Computed values

Q: What does PBEsol on HSE06 geometries give for the Cd_C defect in cubic diamond (carbon) (+1 charge state, S = 3/2, nearly tetrahedral (Td) symmetry)?
A: The combined contribution of all carbon atoms to the net spin magnetisation is 2.69 electrons and the combined contribution of all cadmium atoms to the net spin magnetisation is 0.31 electrons.